Simulation summary

Compound & Symmetry & Theory & ħω_p [eV] & Fermi-surface rms average of v_F [×10⁵ m/s] & ρ_0λ product [×10⁻¹⁶ Ω m²] & Minimum plasma frequency [eV] & Maximum plasma frequency [eV] & Product of resistivity and electron mean free path along the most favourable axis [×10⁻¹⁶ Ω m²] \\
\hline
Hf5ScZr3 & No. 193 & r2SCAN & 3.07 & 3.86 & 22.5 & 2.63 & 3.80 & 17.4 \\